Computed values

Crystal & System & Method & Remark & Result \\
\hline
Hf-substituted perovskite CaTiO3 (4 Hf on Ti sites per 8 formula units) & one SQS supercell, lattice and ions fully relaxed & HSE06 on r²SCAN+rVV10 geometries & not checked against measurements & formation energy relative to 0.5 perovskite CaTiO3 + 0.5 perovskite CaHfO3 76.4 meV per formula unit \\
ceria (CeO2) & interstitial Zn & HSE06 hybrid DFT & r2SCAN misplaces the host's 4f levels; a lower state may be missing; the host's gap may be too narrow; this method missed its lab check & transition level ε(2+/+) measured from the VBM 3.07 eV; transition level ε(2+/+) measured down from the CBM 0.55 eV \\